- gas-phase reaction between Si(OCH3)4 and OH yielding Si(OCH2)(OCH3)3 and H2O by abstraction: transition-state theory with Eckart tunneling on ωB97M-V//ωB97X-D3(BJ) (remark: overstated, as the saddle lies below the reactants) log10 of the rate constant in cm³ molecule⁻¹ s⁻¹ (100 °C, high-pressure limit) -11.4, log10 of the rate constant in cm³ molecule⁻¹ s⁻¹ (200 °C, high-pressure limit) -11.6, log10 of the rate constant in cm³ molecule⁻¹ s⁻¹ (300 °C, high-pressure limit) -11.8, log10 of the rate constant in cm³ molecule⁻¹ s⁻¹ (400 °C, high-pressure limit) -11.8